Simulation summary

| compound | symmetry | case | method | result |
|---|---|---|---|---|
| tetragonal Pd7MgSb2 | I4/mmm, #139 | 121Sb Mössbauer parameters | r²SCAN | Sb Mössbauer shift δ (w.r.t. InSb) 1.40 mm/s; antimony nuclear quadrupole coupling e²Qq 3.48 mm/s; Sb-site Vzz -7.94 ×10²¹ V/m²; Sb quadrupolar asymmetry parameter ηQ 0.00 |
| Sn3SbTe2 | Immm | 121Sb Mössbauer spectrum | r²SCAN+rVV10 | Sb Mössbauer shift δ (w.r.t. InSb) -0.72 mm/s; antimony nuclear quadrupole coupling e²Qq -3.42 mm/s; Sb-site Vzz 7.80 ×10²¹ V/m²; Sb quadrupolar asymmetry parameter ηQ 0.09 |
| AuInSb2 | P2/m | 121Sb Mössbauer spectrum | r²SCAN+rVV10 | Sb Mössbauer shift δ (w.r.t. InSb) -1.62 mm/s; antimony nuclear quadrupole coupling e²Qq -3.12 mm/s; Sb-site Vzz 7.12 ×10²¹ V/m²; Sb quadrupolar asymmetry parameter ηQ 0.89 |
| half-Heusler CuMgSb | - | 121Sb Mössbauer parameters | r²SCAN | Sb Mössbauer shift δ (w.r.t. InSb) 1.56 mm/s; antimony nuclear quadrupole coupling e²Qq 0.00 mm/s |
| half-Heusler PdTiSb | - | 121Sb Mössbauer parameters | r²SCAN | Sb Mössbauer shift δ (w.r.t. InSb) 2.18 mm/s; antimony nuclear quadrupole coupling e²Qq 0.33 mm/s; Sb-site Vzz -0.74 ×10²¹ V/m²; Sb quadrupolar asymmetry parameter ηQ 0.00 |
| hexagonal Sr3SbAs2 | P-62m, #189 | 121Sb Mössbauer parameters | r²SCAN+rVV10 | Sb Mössbauer shift δ (w.r.t. InSb) 0.57 mm/s; antimony nuclear quadrupole coupling e²Qq -19.23 mm/s; Sb-site Vzz 43.9 ×10²¹ V/m²; Sb quadrupolar asymmetry parameter ηQ 0.00 |
| orthorhombic SnAu6Sb2 | Fdd2, #43 | 121Sb Mössbauer parameters | r²SCAN | Sb Mössbauer shift δ (w.r.t. InSb) -1.53 mm/s; antimony nuclear quadrupole coupling e²Qq -3.03 mm/s; Sb-site Vzz 6.91 ×10²¹ V/m²; Sb quadrupolar asymmetry parameter ηQ 0.55 |
| monoclinic ScSr2SbO6 | - | 121Sb Mössbauer parameters | r²SCAN | Sb Mössbauer shift δ (w.r.t. InSb) 8.62 mm/s; antimony nuclear quadrupole coupling e²Qq -0.21 mm/s; Sb-site Vzz 0.48 ×10²¹ V/m²; Sb quadrupolar asymmetry parameter ηQ 0.44 |
| monoclinic BiRhSb | P21/c, #14 | 121Sb Mössbauer parameters | r²SCAN | Sb Mössbauer shift δ (w.r.t. InSb) -0.35 mm/s; antimony nuclear quadrupole coupling e²Qq 8.44 mm/s; Sb-site Vzz -19.3 ×10²¹ V/m²; Sb quadrupolar asymmetry parameter ηQ 0.58 |
| orthorhombic AlBa2Sb2 | Ibam, #72 | 121Sb Mössbauer parameters | r²SCAN+rVV10 | Sb Mössbauer shift δ (w.r.t. InSb) 0.95 mm/s; antimony nuclear quadrupole coupling e²Qq 6.78 mm/s; Sb-site Vzz -15.5 ×10²¹ V/m²; Sb quadrupolar asymmetry parameter ηQ 0.29 |
| NiAs-type FeSb | - | 121Sb Mössbauer parameters | r²SCAN | Sb Mössbauer shift δ (w.r.t. InSb) 0.68 mm/s; antimony nuclear quadrupole coupling e²Qq -4.50 mm/s; Sb-site Vzz 10.3 ×10²¹ V/m²; Sb quadrupolar asymmetry parameter ηQ 0.54 |
| orthorhombic AuSc4CSb | Cmcm, #63 | 121Sb Mössbauer parameters | r²SCAN | Sb Mössbauer shift δ (w.r.t. InSb) 1.67 mm/s; antimony nuclear quadrupole coupling e²Qq 3.45 mm/s; Sb-site Vzz -7.88 ×10²¹ V/m²; Sb quadrupolar asymmetry parameter ηQ 0.02 |
| Pt3In2Sb | Cmcm | 121Sb Mössbauer spectrum | r²SCAN | Sb Mössbauer shift δ (w.r.t. InSb) 0.67 mm/s; antimony nuclear quadrupole coupling e²Qq -1.34 mm/s; Sb-site Vzz 3.06 ×10²¹ V/m²; Sb quadrupolar asymmetry parameter ηQ 0.01 |
| tetragonal Ti2Sb | P4/nmm, #129 | 121Sb Mössbauer parameters | r²SCAN | Sb Mössbauer shift δ (w.r.t. InSb) 2.38 mm/s; antimony nuclear quadrupole coupling e²Qq 1.54 mm/s; Sb-site Vzz -3.50 ×10²¹ V/m²; Sb quadrupolar asymmetry parameter ηQ 0.00 |
| orthorhombic Pd6Fe2Sb | Fmmm, #69 | 121Sb Mössbauer parameters | r²SCAN | Sb Mössbauer shift δ (w.r.t. InSb) 2.43 mm/s; antimony nuclear quadrupole coupling e²Qq 1.31 mm/s; Sb-site Vzz -2.99 ×10²¹ V/m²; Sb quadrupolar asymmetry parameter ηQ 0.52 |
| Sr2Ni4SbAs3 | P-4m2 | 121Sb Mössbauer spectrum | r²SCAN | Sb Mössbauer shift δ (w.r.t. InSb) 0.30 mm/s; antimony nuclear quadrupole coupling e²Qq 10.46 mm/s; Sb-site Vzz -23.8 ×10²¹ V/m²; Sb quadrupolar asymmetry parameter ηQ 0.00 |